Relaxed structures from a DFT study of HCOOH adsorbed on hydroxylated rutile SnO2(110), with 4.7 terminal OH and 4.7 bridging OH per nm²

They can include metastable forms and reference structures, such as a clean host or a free molecule. Learned potentials proposed many of the starting structures, and made any amorphous part.

A slab (CH26O110Sn48), relaxed in r2SCAN+rVV10 with the first 90 atoms held:
185
Lattice="11.7086 0 0 4.0184 10.9974 0 0 0 32" pbc="T T F"
H 0.828 0.143 5.003
H 3.453 1.976 5.006
H 6.062 3.806 5
H 8.692 5.643 5.003
H 11.317 7.475 5.007
H 13.927 9.304 5.001
O 2.922 1.295 5.444
O 5.537 3.125 5.444
O 8.164 4.962 5.444
O 10.786 6.794 5.445
O 13.402 8.622 5.445
O 4.319 10.459 5.444
H 6.565 1.755 5.693
H 9.187 3.588 5.692
H 11.807 5.422 5.694
H 2.718 7.256 5.695
H 5.341 9.089 5.694
H 7.963 10.921 5.693
O 7.095 1.01 6.107
O 9.716 2.843 6.107
O 12.337 4.676 6.109
O 3.249 6.51 6.108
O 5.871 8.343 6.108
O 8.492 10.176 6.108
O 9.669 0.12 7.24
O 12.29 1.953 7.241
O 3.202 3.786 7.242
O 5.824 5.619 7.24
O 8.445 7.452 7.241
O 11.066 9.284 7.242
Sn 2.659 1.777 7.392
Sn 5.279 3.61 7.392
Sn 7.901 5.443 7.391
Sn 10.522 7.275 7.392
Sn 13.143 9.109 7.392
Sn 4.056 10.942 7.392
Sn 8.5 1.793 7.465
Sn 11.122 3.626 7.466
Sn 2.034 5.459 7.466
Sn 4.655 7.292 7.465
Sn 7.277 9.125 7.465
Sn 9.898 10.958 7.466
O 4.719 1.633 7.638
O 7.339 3.466 7.635
O 9.961 5.299 7.638
O 12.582 7.132 7.638
O 3.494 8.965 7.635
O 6.116 10.798 7.637
O 7.262 0.776 8.745
O 9.883 2.609 8.745
O 12.504 4.442 8.746
O 3.417 6.274 8.745
O 6.038 8.107 8.745
O 8.659 9.94 8.746
O 11.658 0.071 9.449
O 2.571 1.904 9.449
O 5.192 3.738 9.449
O 7.813 5.571 9.449
O 10.434 7.403 9.45
O 13.056 9.236 9.45
Sn 1.314 0.911 10.747
O 5.114 1.058 10.712
Sn 3.936 2.744 10.747
O 7.735 2.891 10.712
Sn 6.556 4.577 10.747
O 10.356 4.724 10.713
Sn 9.178 6.41 10.747
O 12.977 6.557 10.713
Sn 11.799 8.243 10.747
O 3.89 8.39 10.713
Sn 14.42 10.076 10.748
O 6.511 10.223 10.714
Sn 7.173 0.904 10.802
Sn 9.794 2.737 10.802
Sn 12.415 4.57 10.802
Sn 3.328 6.403 10.802
Sn 5.949 8.236 10.802
Sn 8.57 10.069 10.803
O 9.226 0.759 10.857
O 11.847 2.592 10.857
O 2.76 4.425 10.857
O 5.381 6.258 10.858
O 8.002 8.091 10.858
O 10.623 9.924 10.857
O 2.657 1.782 12.054
O 5.278 3.615 12.054
O 7.899 5.448 12.054
O 10.52 7.28 12.055
O 13.141 9.114 12.055
O 4.054 10.947 12.054
O 7.124 0.972 12.845
O 9.749 2.807 12.846
O 12.368 4.639 12.849
O 3.28 6.471 12.85
O 5.9 8.303 12.847
O 8.523 10.138 12.848
O 12.265 1.998 14.05
O 3.177 3.829 14.046
Sn 11.696 0.016 14.097
O 9.641 0.162 14.05
Sn 8.466 1.846 14.147
Sn 2.61 1.851 14.099
Sn 5.23 3.683 14.1
Sn 7.851 5.516 14.1
O 5.796 5.662 14.054
Sn 10.474 7.347 14.106
O 8.422 7.494 14.054
Sn 13.093 9.181 14.101
O 11.041 9.326 14.052
Sn 5.847 0.011 14.156
O 4.669 1.697 14.185
O 7.288 3.531 14.184
Sn 11.092 3.679 14.157
O 9.911 5.362 14.188
Sn 13.71 5.509 14.154
O 12.533 7.194 14.193
Sn 4.618 7.343 14.159
O 3.442 9.027 14.18
Sn 7.243 9.175 14.152
O 6.066 10.862 14.185
O 7.211 0.86 15.448
O 9.822 2.695 15.444
O 5.984 8.184 15.446
O 8.611 10.012 15.449
O 12.45 4.534 15.461
O 3.35 6.353 15.462
O 11.614 0.127 16.147
O 2.528 1.981 16.153
O 5.146 3.803 16.158
O 7.777 5.626 16.159
O 10.408 7.45 16.167
O 13.014 9.284 16.161
O 3.837 8.446 17.243
O 5.064 1.116 17.265
O 7.694 2.954 17.28
O 10.32 4.787 17.308
O 6.47 10.284 17.257
Sn 1.288 0.95 17.423
Sn 3.908 2.787 17.44
Sn 6.527 4.622 17.435
Sn 9.146 6.455 17.444
O 12.926 6.598 17.392
Sn 14.393 10.121 17.431
Sn 7.124 0.978 17.507
Sn 9.75 2.799 17.496
Sn 12.372 4.619 17.525
Sn 3.291 6.47 17.524
Sn 5.897 8.31 17.502
Sn 11.77 8.292 17.451
Sn 8.531 10.129 17.506
O 11.816 2.606 17.586
O 5.366 6.294 17.642
O 7.962 8.126 17.634
O 10.61 9.978 17.632
O 9.203 0.795 17.65
O 2.745 4.467 17.677
O 10.477 7.345 18.747
O 2.686 1.736 18.79
O 5.315 3.572 18.797
O 7.929 5.407 18.803
O 13.179 9.084 18.806
O 4.091 10.902 18.786
H 3.213 0.993 19.205
H 5.846 2.826 19.209
H 8.458 4.671 19.221
H 13.723 8.354 19.22
H 4.626 10.152 19.194
O 5.62 8.785 19.447
O 6.864 1.452 19.458
O 9.544 3.27 19.459
O 12.14 4.659 19.534
O 3.158 7.046 19.465
O 8.279 10.61 19.454
H 10.691 7.188 19.718
H 11.361 4.125 19.77
H 5.023 8.125 19.836
H 6.328 0.771 19.89
H 9.058 2.577 19.927
H 7.77 9.924 19.908
H 2.835 6.383 20.088
H 12.548 5.437 20.595
O 11.121 7.315 21.227
O 12.923 5.976 21.443
C 12.139 6.946 21.799
H 12.473 7.446 22.719

A slab (CH26O110Sn48), relaxed in r2SCAN+rVV10 with the first 90 atoms held:
185
Lattice="11.7086 0 0 4.0184 10.9974 0 0 0 32" pbc="T T F"
H 0.828 0.143 5.003
H 3.453 1.976 5.006
H 6.062 3.806 5
H 8.692 5.643 5.003
H 11.317 7.475 5.007
H 13.927 9.304 5.001
O 2.922 1.295 5.444
O 5.537 3.125 5.444
O 8.164 4.962 5.444
O 10.786 6.794 5.445
O 13.402 8.622 5.445
O 4.319 10.459 5.444
H 6.565 1.755 5.693
H 9.187 3.588 5.692
H 11.807 5.422 5.694
H 2.718 7.256 5.695
H 5.341 9.089 5.694
H 7.963 10.921 5.693
O 7.095 1.01 6.107
O 9.716 2.843 6.107
O 12.337 4.676 6.109
O 3.249 6.51 6.108
O 5.871 8.343 6.108
O 8.492 10.176 6.108
O 9.669 0.12 7.24
O 12.29 1.953 7.241
O 3.202 3.786 7.242
O 5.824 5.619 7.24
O 8.445 7.452 7.241
O 11.066 9.284 7.242
Sn 2.659 1.777 7.392
Sn 5.279 3.61 7.392
Sn 7.901 5.443 7.391
Sn 10.522 7.275 7.392
Sn 13.143 9.109 7.392
Sn 4.056 10.942 7.392
Sn 8.5 1.793 7.465
Sn 11.122 3.626 7.466
Sn 2.034 5.459 7.466
Sn 4.655 7.292 7.465
Sn 7.277 9.125 7.465
Sn 9.898 10.958 7.466
O 4.719 1.633 7.638
O 7.339 3.466 7.635
O 9.961 5.299 7.638
O 12.582 7.132 7.638
O 3.494 8.965 7.635
O 6.116 10.798 7.637
O 7.262 0.776 8.745
O 9.883 2.609 8.745
O 12.504 4.442 8.746
O 3.417 6.274 8.745
O 6.038 8.107 8.745
O 8.659 9.94 8.746
O 11.658 0.071 9.449
O 2.571 1.904 9.449
O 5.192 3.738 9.449
O 7.813 5.571 9.449
O 10.434 7.403 9.45
O 13.056 9.236 9.45
Sn 1.314 0.911 10.747
O 5.114 1.058 10.712
Sn 3.936 2.744 10.747
O 7.735 2.891 10.712
Sn 6.556 4.577 10.747
O 10.356 4.724 10.713
Sn 9.178 6.41 10.747
O 12.977 6.557 10.713
Sn 11.799 8.243 10.747
O 3.89 8.39 10.713
Sn 14.42 10.076 10.748
O 6.511 10.223 10.714
Sn 7.173 0.904 10.802
Sn 9.794 2.737 10.802
Sn 12.415 4.57 10.802
Sn 3.328 6.403 10.802
Sn 5.949 8.236 10.802
Sn 8.57 10.069 10.803
O 9.226 0.759 10.857
O 11.847 2.592 10.857
O 2.76 4.425 10.857
O 5.381 6.258 10.858
O 8.002 8.091 10.858
O 10.623 9.924 10.857
O 2.657 1.782 12.054
O 5.278 3.615 12.054
O 7.899 5.448 12.054
O 10.52 7.28 12.055
O 13.141 9.114 12.055
O 4.054 10.947 12.054
O 7.124 0.971 12.847
O 9.747 2.806 12.847
O 12.366 4.638 12.845
O 3.283 6.473 12.846
O 5.901 8.305 12.85
O 8.522 10.137 12.85
O 5.798 5.664 14.05
O 8.419 7.496 14.046
Sn 11.698 0.016 14.105
O 9.645 0.163 14.053
Sn 2.608 1.85 14.101
O 12.264 1.995 14.052
Sn 5.229 3.683 14.097
O 3.175 3.829 14.05
Sn 7.852 5.517 14.099
Sn 13.708 5.512 14.147
Sn 10.472 7.349 14.101
Sn 13.093 9.183 14.101
O 11.038 9.329 14.054
Sn 5.842 0.012 14.159
O 4.665 1.696 14.18
Sn 8.467 1.844 14.152
O 7.289 3.531 14.185
Sn 11.089 3.678 14.156
O 9.91 5.363 14.185
O 12.53 7.197 14.185
Sn 4.625 7.346 14.157
O 3.444 9.028 14.188
Sn 7.243 9.175 14.155
O 6.066 10.861 14.192
O 7.208 0.853 15.446
O 9.834 2.681 15.449
O 12.452 4.527 15.448
O 3.355 6.362 15.444
O 5.983 8.2 15.462
O 8.592 10.02 15.462
O 5.147 3.794 16.146
O 11.631 0.119 16.167
O 2.528 1.953 16.161
O 7.77 5.648 16.153
O 10.388 7.47 16.158
O 13.019 9.294 16.16
O 5.06 1.115 17.244
O 7.693 2.954 17.257
O 10.305 4.783 17.265
O 12.935 6.621 17.28
O 3.852 8.454 17.308
Sn 3.907 2.791 17.43
Sn 6.53 4.617 17.423
Sn 9.149 6.454 17.441
Sn 11.768 8.289 17.436
Sn 14.388 10.123 17.445
O 6.459 10.265 17.392
Sn 1.284 0.962 17.451
Sn 7.12 0.98 17.502
Sn 9.754 2.799 17.506
Sn 12.366 4.646 17.507
Sn 3.283 6.466 17.496
Sn 5.905 8.286 17.525
Sn 8.532 10.137 17.525
O 9.185 0.795 17.635
O 11.833 2.648 17.632
O 2.736 4.462 17.65
O 5.349 6.273 17.586
O 10.607 9.961 17.643
O 7.987 8.135 17.678
O 11.701 0.015 18.748
O 2.693 1.755 18.805
O 5.314 3.571 18.785
O 7.927 5.404 18.79
O 10.556 7.239 18.797
O 13.171 9.074 18.804
H 3.236 1.025 19.221
H 5.849 2.822 19.193
H 8.454 4.66 19.205
H 11.088 6.493 19.21
H 13.699 8.338 19.221
O 6.842 1.454 19.447
O 9.501 3.28 19.454
O 12.106 5.119 19.458
O 3.077 6.937 19.459
O 5.672 8.326 19.534
O 8.399 10.714 19.465
H 4.23 10.855 19.717
H 6.245 0.795 19.836
H 4.893 7.79 19.769
H 8.993 2.594 19.908
H 11.57 4.438 19.891
H 2.591 6.244 19.927
H 8.078 10.051 20.09
H 6.087 9.097 20.598
O 4.679 10.988 21.223
O 6.467 9.632 21.445
C 5.691 10.611 21.797
H 2.011 0.113 22.716

A slab (CH26O110Sn48), relaxed in r2SCAN+rVV10 with the first 90 atoms held:
185
Lattice="11.7086 0 0 4.0184 10.9974 0 0 0 32" pbc="T T F"
H 0.828 0.143 5.003
H 3.453 1.976 5.006
H 6.062 3.806 5
H 8.692 5.643 5.003
H 11.317 7.475 5.007
H 13.927 9.304 5.001
O 2.922 1.295 5.444
O 5.537 3.125 5.444
O 8.164 4.962 5.444
O 10.786 6.794 5.445
O 13.402 8.622 5.445
O 4.319 10.459 5.444
H 6.565 1.755 5.693
H 9.187 3.588 5.692
H 11.807 5.422 5.694
H 2.718 7.256 5.695
H 5.341 9.089 5.694
H 7.963 10.921 5.693
O 7.095 1.01 6.107
O 9.716 2.843 6.107
O 12.337 4.676 6.109
O 3.249 6.51 6.108
O 5.871 8.343 6.108
O 8.492 10.176 6.108
O 9.669 0.12 7.24
O 12.29 1.953 7.241
O 3.202 3.786 7.242
O 5.824 5.619 7.24
O 8.445 7.452 7.241
O 11.066 9.284 7.242
Sn 2.659 1.777 7.392
Sn 5.279 3.61 7.392
Sn 7.901 5.443 7.391
Sn 10.522 7.275 7.392
Sn 13.143 9.109 7.392
Sn 4.056 10.942 7.392
Sn 8.5 1.793 7.465
Sn 11.122 3.626 7.466
Sn 2.034 5.459 7.466
Sn 4.655 7.292 7.465
Sn 7.277 9.125 7.465
Sn 9.898 10.958 7.466
O 4.719 1.633 7.638
O 7.339 3.466 7.635
O 9.961 5.299 7.638
O 12.582 7.132 7.638
O 3.494 8.965 7.635
O 6.116 10.798 7.637
O 7.262 0.776 8.745
O 9.883 2.609 8.745
O 12.504 4.442 8.746
O 3.417 6.274 8.745
O 6.038 8.107 8.745
O 8.659 9.94 8.746
O 11.658 0.071 9.449
O 2.571 1.904 9.449
O 5.192 3.738 9.449
O 7.813 5.571 9.449
O 10.434 7.403 9.45
O 13.056 9.236 9.45
Sn 1.314 0.911 10.747
O 5.114 1.058 10.712
Sn 3.936 2.744 10.747
O 7.735 2.891 10.712
Sn 6.556 4.577 10.747
O 10.356 4.724 10.713
Sn 9.178 6.41 10.747
O 12.977 6.557 10.713
Sn 11.799 8.243 10.747
O 3.89 8.39 10.713
Sn 14.42 10.076 10.748
O 6.511 10.223 10.714
Sn 7.173 0.904 10.802
Sn 9.794 2.737 10.802
Sn 12.415 4.57 10.802
Sn 3.328 6.403 10.802
Sn 5.949 8.236 10.802
Sn 8.57 10.069 10.803
O 9.226 0.759 10.857
O 11.847 2.592 10.857
O 2.76 4.425 10.857
O 5.381 6.258 10.858
O 8.002 8.091 10.858
O 10.623 9.924 10.857
O 2.657 1.782 12.054
O 5.278 3.615 12.054
O 7.899 5.448 12.054
O 10.52 7.28 12.055
O 13.141 9.114 12.055
O 4.054 10.947 12.054
O 7.125 0.972 12.85
O 9.745 2.804 12.847
O 12.368 4.639 12.847
O 3.279 6.471 12.845
O 5.904 8.306 12.846
O 8.523 10.138 12.85
O 11.04 9.329 14.046
Sn 11.696 0.018 14.101
O 9.641 0.164 14.054
Sn 2.611 1.849 14.105
O 12.267 1.995 14.053
Sn 5.229 3.683 14.101
O 3.177 3.828 14.052
Sn 7.851 5.516 14.096
O 5.796 5.661 14.05
Sn 4.621 7.345 14.147
Sn 10.474 7.349 14.1
O 8.419 7.497 14.05
Sn 13.093 9.182 14.101
Sn 5.847 0.011 14.155
O 4.669 1.696 14.192
Sn 8.463 1.844 14.159
O 7.287 3.529 14.18
Sn 11.088 3.677 14.152
O 9.911 5.364 14.186
Sn 13.71 5.51 14.156
O 12.532 7.196 14.185
O 3.443 9.03 14.184
Sn 7.246 9.178 14.157
O 6.066 10.861 14.188
O 9.829 2.685 15.446
O 12.456 4.513 15.448
O 3.365 6.36 15.448
O 5.976 8.194 15.444
O 7.195 0.855 15.462
O 8.604 10.033 15.462
O 7.769 5.626 16.146
O 11.622 0.129 16.159
O 2.544 1.951 16.167
O 5.15 3.786 16.161
O 10.391 7.481 16.154
O 13.009 9.302 16.158
O 7.681 2.948 17.244
O 10.315 4.786 17.257
O 12.927 6.616 17.265
O 3.849 8.453 17.28
O 6.474 10.287 17.308
Sn 1.282 0.957 17.444
O 5.062 1.1 17.392
Sn 6.529 4.623 17.43
Sn 9.151 6.449 17.423
Sn 11.771 8.286 17.441
Sn 14.39 10.121 17.435
Sn 7.135 0.972 17.524
Sn 3.906 2.794 17.451
Sn 9.742 2.812 17.502
Sn 12.375 4.631 17.506
Sn 3.279 6.478 17.507
Sn 5.905 8.299 17.496
Sn 8.527 10.118 17.525
O 9.21 0.796 17.643
O 11.807 2.627 17.634
O 2.747 4.48 17.632
O 5.357 6.295 17.65
O 7.971 8.106 17.586
O 10.608 9.967 17.678
O 2.613 1.848 18.747
O 5.315 3.586 18.805
O 7.935 5.404 18.785
O 10.549 7.236 18.79
O 13.178 9.072 18.797
O 4.084 10.907 18.804
H 5.858 2.857 19.221
H 8.471 4.654 19.193
H 11.076 6.492 19.205
H 13.71 8.325 19.21
H 4.612 10.171 19.221
O 9.464 3.287 19.447
O 7.002 1.548 19.465
O 12.123 5.112 19.454
O 3.019 6.951 19.458
O 5.698 8.769 19.459
O 8.293 10.16 19.534
H 2.834 1.691 19.715
H 8.868 2.627 19.836
H 7.514 9.625 19.769
H 11.615 4.426 19.908
H 2.484 6.27 19.891
H 5.211 8.076 19.926
H 6.681 0.884 20.089
H 8.709 10.931 20.599
O 3.288 1.83 21.223
O 5.072 0.468 21.445
C 4.301 1.452 21.796
H 4.645 1.954 22.711

A slab (CH26O110Sn48), relaxed in r2SCAN+rVV10 with the first 90 atoms held:
185
Lattice="11.7086 0 0 4.0184 10.9974 0 0 0 32" pbc="T T F"
H 0.828 0.143 5.003
H 3.453 1.976 5.006
H 6.062 3.806 5
H 8.692 5.643 5.003
H 11.317 7.475 5.007
H 13.927 9.304 5.001
O 2.922 1.295 5.444
O 5.537 3.125 5.444
O 8.164 4.962 5.444
O 10.786 6.794 5.445
O 13.402 8.622 5.445
O 4.319 10.459 5.444
H 6.565 1.755 5.693
H 9.187 3.588 5.692
H 11.807 5.422 5.694
H 2.718 7.256 5.695
H 5.341 9.089 5.694
H 7.963 10.921 5.693
O 7.095 1.01 6.107
O 9.716 2.843 6.107
O 12.337 4.676 6.109
O 3.249 6.51 6.108
O 5.871 8.343 6.108
O 8.492 10.176 6.108
O 9.669 0.12 7.24
O 12.29 1.953 7.241
O 3.202 3.786 7.242
O 5.824 5.619 7.24
O 8.445 7.452 7.241
O 11.066 9.284 7.242
Sn 2.659 1.777 7.392
Sn 5.279 3.61 7.392
Sn 7.901 5.443 7.391
Sn 10.522 7.275 7.392
Sn 13.143 9.109 7.392
Sn 4.056 10.942 7.392
Sn 8.5 1.793 7.465
Sn 11.122 3.626 7.466
Sn 2.034 5.459 7.466
Sn 4.655 7.292 7.465
Sn 7.277 9.125 7.465
Sn 9.898 10.958 7.466
O 4.719 1.633 7.638
O 7.339 3.466 7.635
O 9.961 5.299 7.638
O 12.582 7.132 7.638
O 3.494 8.965 7.635
O 6.116 10.798 7.637
O 7.262 0.776 8.745
O 9.883 2.609 8.745
O 12.504 4.442 8.746
O 3.417 6.274 8.745
O 6.038 8.107 8.745
O 8.659 9.94 8.746
O 11.658 0.071 9.449
O 2.571 1.904 9.449
O 5.192 3.738 9.449
O 7.813 5.571 9.449
O 10.434 7.403 9.45
O 13.056 9.236 9.45
Sn 1.314 0.911 10.747
O 5.114 1.058 10.712
Sn 3.936 2.744 10.747
O 7.735 2.891 10.712
Sn 6.556 4.577 10.747
O 10.356 4.724 10.713
Sn 9.178 6.41 10.747
O 12.977 6.557 10.713
Sn 11.799 8.243 10.747
O 3.89 8.39 10.713
Sn 14.42 10.076 10.748
O 6.511 10.223 10.714
Sn 7.173 0.904 10.802
Sn 9.794 2.737 10.802
Sn 12.415 4.57 10.802
Sn 3.328 6.403 10.802
Sn 5.949 8.236 10.802
Sn 8.57 10.069 10.803
O 9.226 0.759 10.857
O 11.847 2.592 10.857
O 2.76 4.425 10.857
O 5.381 6.258 10.858
O 8.002 8.091 10.858
O 10.623 9.924 10.857
O 2.657 1.782 12.054
O 5.278 3.615 12.054
O 7.899 5.448 12.054
O 10.52 7.28 12.055
O 13.141 9.114 12.055
O 4.054 10.947 12.054
O 7.123 0.978 12.848
O 9.743 2.809 12.849
O 12.365 4.64 12.848
O 3.278 6.474 12.848
O 5.9 8.307 12.848
O 8.519 10.141 12.848
O 9.642 0.165 14.044
O 12.262 1.997 14.044
O 3.177 3.83 14.047
O 5.796 5.662 14.046
O 8.418 7.498 14.042
O 11.04 9.331 14.043
Sn 11.694 0.019 14.102
Sn 2.606 1.853 14.1
Sn 5.229 3.684 14.1
Sn 7.851 5.519 14.096
Sn 10.471 7.352 14.099
Sn 13.092 9.185 14.101
Sn 5.845 0.014 14.154
O 4.666 1.699 14.191
Sn 8.467 1.846 14.158
O 7.287 3.532 14.193
Sn 11.085 3.678 14.158
O 9.91 5.365 14.188
Sn 13.707 5.511 14.152
O 12.531 7.198 14.188
Sn 4.621 7.345 14.154
O 3.443 9.03 14.191
Sn 7.242 9.177 14.157
O 6.063 10.863 14.191
O 7.209 0.852 15.454
O 9.83 2.683 15.457
O 12.457 4.512 15.451
O 3.366 6.349 15.451
O 5.985 8.18 15.455
O 8.606 10.019 15.452
O 7.764 5.651 16.147
O 11.606 0.145 16.16
O 2.517 1.979 16.157
O 5.142 3.808 16.163
O 10.385 7.483 16.152
O 13.006 9.312 16.157
O 10.308 4.788 17.249
O 5.059 1.125 17.265
O 7.681 2.955 17.266
O 12.921 6.617 17.252
O 3.842 8.453 17.273
O 6.456 10.283 17.266
Sn 1.28 0.96 17.439
Sn 3.899 2.792 17.436
Sn 6.534 4.63 17.42
Sn 9.151 6.462 17.43
Sn 11.766 8.294 17.436
Sn 14.386 10.126 17.441
Sn 7.122 0.975 17.511
Sn 9.741 2.812 17.521
Sn 12.363 4.641 17.507
Sn 3.271 6.479 17.504
Sn 5.901 8.303 17.515
Sn 8.517 10.143 17.509
O 9.199 0.803 17.663
O 11.82 2.633 17.665
O 2.735 4.466 17.666
O 5.35 6.292 17.669
O 7.98 8.134 17.651
O 10.594 9.966 17.66
O 2.69 1.743 18.797
O 5.308 3.597 18.819
O 7.927 5.428 18.78
O 10.553 7.242 18.792
O 13.172 9.072 18.794
O 4.085 10.904 18.8
H 3.221 0.994 19.206
H 5.857 2.855 19.233
H 8.451 4.688 19.218
H 11.085 6.495 19.202
H 13.701 8.323 19.205
H 4.608 10.161 19.22
O 6.848 1.473 19.444
O 9.499 3.342 19.452
O 12.101 5.127 19.454
O 2.988 6.941 19.451
O 5.669 8.777 19.466
O 8.246 10.621 19.457
H 6.334 0.796 19.906
H 8.926 2.733 19.941
H 11.553 4.457 19.889
H 2.43 6.272 19.875
H 5.216 8.064 19.939
H 7.698 9.944 19.881
H 5.222 4.901 20.24
O 5.453 5.541 20.948
O 7.126 4.069 21.296
C 6.544 5.088 21.565
H 6.842 5.781 22.364
